According to RPA@r2SCAN, Mg3SiO (Pm-3m) has a formation energy of -1.2 eV per atom.
At the HSE06 level, Bi2Ga2Te5 (No. 164) (remark: doubtful: it includes the strain energy of another functional's geometry) shows a formation energy of -0.2 eV per atom.